First-principles data

bare Si(001)-(2×1) surface, biaxial strain +1.5%, reaction SiH2Cl2(g) → SiH2Cl* + Cl* (dissociative adsorption; the two halves go to the two atoms of one dimer) at whichever two nearby dimer atoms give the lowest path (bare Si and bare Si), 2.44 nm² surface cell by rev-vdW-DF2//r2SCAN+rVV10 (remark: not checked against measurements) → adsorption energy of the reactant before it reacts (negative values mean binding) -0.42 eV, ΔE_rxn from the separated reactants to the product -2.23 eV
hydroxylated (101) surface of α-cristobalite SiO2, 4.9 OH nm⁻², all single silanols, reaction O-Ru(EtCp)* + H2O → O-Ru(OH)* + EtCpH (co-reactant's ligand exchange; following O-H* + Ru(EtCp)(dmpd) → O-Ru(EtCp)* + Hdmpd; the grafted Ru is bonded to one O and one OH of the surface; dmpd = 2,4-dimethylpentadienyl), 1.63 nm² surface cell by ωB97M-V//r2SCAN+rVV10 with a CCSD(T) cluster correction (remark: not checked against measurements) → adsorption energy of the reactant before it reacts (negative values mean binding) -0.84 eV, energy of the adsorbed products relative to the separated reactants, before desorption 0.18 eV
Si0.5Ge0.5(100)-(2×1), with one Cl on each dimer atom, etch step (*Ge)(*Si)SiCl2 + Cl2(g) → (*Si)SiCl3 + *GeCl (Cl2 breaking the Si-Ge back bond; once the site has reacted with 1 Cl2), 1.22 nm² surface cell by HSE06-D3(BJ)//r2SCAN+rVV10 (remark: not checked against measurements; includes the strain of a crowded layer; one random arrangement of the alloy) → ΔE_ads before reaction (negative if bound) -0.21 eV, ΔE from the separated reactants to the product -1.77 eV
fluorinated α-Al2O3(0001) with 15.3 F/nm², ligand transfer F* + BCl3 → Cl* + BFCl2, which hands Cl to a top Al atom (originally bonded to 3 O and 3 F), 1.37 nm² surface cell by ωB97M-V//r2SCAN+rVV10 (remark: not checked against measurements) → ΔE_ads before reaction (negative if bound) -0.32 eV, ΔE_rxn (separated reactants → separated products, lowest-energy surface configuration found) 0.45 eV
bare monoclinic HfO2(001), etch step *HfBr2 + HBr(g) → *HfBr2-Br + H (on 1 O) (HBr splitting its H-Br bond; once the site has reacted with 2 HBr), 1.06 nm² cell by r2SCAN+rVV10 (remark: not checked against measurements; the surface is metastable, as it has a lower form) → ΔE_ads before reaction (negative if bound) -0.33 eV
β-Si3N4(0001) with 6.0 NH2 and 6.0 NH per nm², reaction N-H* + GaEt3 → N-GaEt2* + C2H6 (first ligand exchange), 1.50 nm² cell by ωB97M-V//r2SCAN+rVV10 (remark: not checked against measurements) → adsorption energy of the reactant before it reacts (negative values mean binding) -1.23 eV, reaction energy with both reactants and products at infinite separation -0.93 eV, energy of reaction from isolated reactants to isolated products, at the best site identified -1.21 eV, energy of the adsorbed products relative to the separated reactants, before desorption -1.25 eV, energy cost of desorbing the gaseous product from the surface 0.32 eV
clean GaAs(001)-β2(2×4), reaction Al(CH3)3(g) → Al(CH3)2* + CH3* (dissociative adsorption) at the two atoms of one dimer (bare As and bare As), top-dimer site, 2.55 nm² simulation cell by RPBE//r2SCAN+rVV10 (remark: not checked against measurements) → adsorption energy of the reactant before it reacts (negative values mean binding) -0.07 eV, ΔE_rxn from the separated reactants to the product -0.26 eV
AlN(0001) surface with hydrogen adatoms, reaction AlCl3(g) + H* → AlCl2* + HCl(g) (exchange with a surface group; the molecule's Cl atom bonds to the surface group's H atom, and the rest of the molecule stays on the surface) at a surface Al atom, H adatoms at 0.75 per surface atom, 1.00 nm² cell by HSE06-D3(BJ)//r2SCAN+rVV10 (remark: not checked against measurements) → adsorption energy of the reactant before it reacts (negative values mean binding) -3.33 eV, reaction energy with both reactants and products at infinite separation -0.76 eV, energy of the adsorbed products relative to the separated reactants, before desorption -1.11 eV, energy cost of desorbing the gaseous product from the surface 0.35 eV
α-AlF3(01-12) at the hexacoordinated surface site, ligand transfer F* + Zn(CH3)2 → CH3* + ZnF(CH3), which hands CH3 to a top Al atom (originally bonded to 6 F), 1.92 nm² surface cell by ωB97M-V//r2SCAN+rVV10 (remark: not checked against measurements) → ΔE_ads before reaction (negative if bound) -1.09 eV, energy of the separated products relative to the separated reactants 0.96 eV, ΔE from separated reactants to adsorbed products, prior to desorption 0.42 eV, desorption energy of the gaseous reaction product 0.54 eV
otherwise clean GaN(10-10), reaction NH3(g) + H* → NH2* + H2(g) (exchange with a surface group; the molecule's H atom bonds to the surface group's H atom, and the rest of the molecule stays on the surface) at a surface Ga atom, 1.32 nm² cell by r2SCAN+rVV10 (remark: not checked against measurements) → adsorption energy of the reactant before it reacts (negative values mean binding) -1.73 eV, reaction energy with both reactants and products at infinite separation -0.26 eV, energy of the adsorbed products relative to the separated reactants, before desorption -0.41 eV, energy cost of desorbing the gaseous product from the surface 0.15 eV
4H-polytype SiC, (0001) surface with bilayer steps, remaining dangling bonds terminated by H, reaction SiH4(g) → SiH3* + H* (dissociative adsorption; SiH3 goes to the C atom and H to the Si atom) at an atom of a step's edge and the lower terrace's nearest (bare C and bare Si), 2.62 nm² surface cell by rev-vdW-DF2//r2SCAN+rVV10 (remark: not checked against measurements) → adsorption energy of the reactant before it reacts (negative values mean binding) -0.23 eV, ΔE_rxn from the separated reactants to the product -3.24 eV
H-terminated Si(001)-(2×1) apart from the reaction site, with one subsurface Ga atom directly below the reaction site, reaction SiH2Cl2(g) → SiH2Cl* + Cl* (dissociative adsorption) at the two atoms of one dimer (bare Si and bare Si), 2.36 nm² surface cell by HSE06-D3(BJ)//r2SCAN+rVV10 (remark: not checked against measurements) → adsorption energy of the reactant before it reacts (negative values mean binding) -0.54 eV, ΔE_rxn from the separated reactants to the product -1.76 eV
unpassivated, adsorbate-free Ge(001) surface, 2×1, reaction AsH3(g) → AsH2* + H* (dissociative adsorption; AsH2 goes to the Ge atom and H to the Sn atom) at the two atoms of one dimer (bare Ge and bare Sn), 2.56 nm² surface cell by RPBE//r2SCAN+rVV10 (remark: not checked against measurements) → adsorption energy of the reactant before it reacts (negative values mean binding) -0.21 eV, ΔE_rxn from the separated reactants to the product -0.63 eV